| Compound | Space group | Case | Functional | Remark | Result |
|---|---|---|---|---|---|
| Ge | Fd-3m | cleavage on the (100) plane, cut between atomic planes 1.42 Å apart | r²SCAN | - | surface broken bond density Db 12.4 per nm²; longitudinal stiffness coefficient C_nnnn along the plane normal n 124 GPa |
| α-cristobalite SiO2(101) with a single-silanol density of 4.9 nm⁻² | - | reaction O-ZnCl* + H2O → O-Zn(OH)* + HCl (co-reactant's ligand exchange; following O-H* + ZnCl2 → O-ZnCl* + HCl; the grafted Zn is bonded to one O and one OH of the surface), simulation box cross-sectional area: 1.63 nm2 | r2SCAN+rVV10 | - | length of the new zinc–oxygen bond in the reaction product 1.81 Å; length of the new hydrogen–oxygen bond in the reaction product 1.00 Å |
| substitutional Si on Al sites at the IrAl(110)/TaN(0001) interface (WC-type TaN, Ta-terminated) | - | 1.14 nm² of interface per solute atom, surface cell ratio 9:16, relative rotation 5.9°, residual TaN strain -0.4% / -4.2% | GGA-PBEsol | the same calculation in r2SCAN missed its lab check; an idealized interface, with no sites tried inside the TaN; the conductor would break within itself first | effect of solute on work of separation, per solute atom, Rice-Wang (positive = cohesion-enhancing, negative = embrittling), IrAl-side fracture surface carrying the solute -0.18 eV |
| H3PO4-promoted aqueous-phase hydrolysis of the Si-O linkage in the Si(OSiH3)(OH)2-OH cluster representing SiO2 | - | microsolvated by 3 extra waters, 1 mol/L etchant, associative route | ωB97M-V/SMD//B3LYP-D4 | this method missed its lab check; in ωB97M-V/SMD it lies below a neighboring minimum, so is no barrier from that side | Gibbs free energy difference ΔG at 25 °C of transition state 1 (Si-O formation accompanied by H transfer) with respect to the sum of the isolated reactants 69.2 kJ mol⁻¹; ΔG(TS2, Si–O cleavage + 2 H transfers) vs. separated reactants at 25 °C 79.0 kJ mol⁻¹ |
| amorphous oxide of Ga and Zn in the atomic ratio 1:5 | - | Zn atom (bonded to 4 O; 3.93 Å from the defect) at interstitial H (charge -1; as a hydroxyl; nearest metals Zn at 2.5 Å, Zn at 2.5 Å, Zn at 2.6 Å, Zn at 2.6 Å and Zn at 2.9 Å) | r²SCAN | not checked against measurements; a learned potential made the glass; it may ionize in a larger cell; metals trap two of the electrons, and in HSE06 such forms are almost never as stable as charge +1; includes a lasting rearrangement of the glass; without the cell's charged background, about 0.2 eV higher per unit of positive charge; with the core hole its sign may differ | initial-state Zn 1s core-level shift (CLS) from the mean Zn binding energy in the defect-free film 0.25 eV; initial-state Zn 1s core-level binding energy shift relative to the same atom in the defect-free structure -0.04 eV |
| Ge at the Σ13 (320) symmetric tilt grain boundary about [001] in fcc Cu | - | A = 0.69 nm² per solute | RPBE | only its sign in r2SCAN was checked against measurements | change in Griffith work of interfacial separation per solute atom (Rice-Wang, negative if embrittling), solute at the energetically preferred site on either fracture surface -0.54 eV |
| 6-atom Fe nanocluster on β-Si3N4(10-10) whose surface holds 4.5 NH2 and 4.5 NH per nm² | - | most favorable adsorption geometry found, cluster unreacted with the surface | rev-vdW-DF2 | the same calculation in r2SCAN+rVV10 missed its lab check; rests on an intact structure that is metastable against reacting with the surface | fragmentation energy into adsorbed clusters of 4 and 2 atoms 3.27 eV; fragmentation energy into adsorbed clusters of 3 and 3 atoms 3.81 eV |
| anatase TiO2:Y,Sb (1 Y and 1 Sb at Ti sites, 16-formula-unit cell) | - | relaxed to zero stress, lowest-energy configuration sampled, SG C2, axes as in ideal anatase, a ≤ b | PBEsol on r2SCAN+rVV10 geometries | not checked against measurements | ⟨Z*aa⟩ of Ti 6.27 e; mean titanium dynamical effective charge along the b axis 6.27 e; average dynamical effective charge of titanium in the c direction 5.40 e; ⟨Z*aa⟩ of Sb 5.47 e; mean antimony dynamical effective charge along the b axis 5.47 e; average dynamical effective charge of antimony in the c direction 5.36 e |